Q: What does HSE06@PBE give for a nanosheet of tungsten sulfide selenide (+2.25% uniaxial strain along the shortest lattice vector)?
A: The calculated lowest direct bandgap is 2.040 eV.